Crystal & Space group & System & Functional & Average volume per atom [Å³ per atom] \\
\hline
CdCu₂Se₄Si & I4̄2m & - & r²SCAN & 22.4 \\
chalcopyrite BCuS₂ & - & +3% biaxial strain in the (110) plane & LDA & 14.1 \\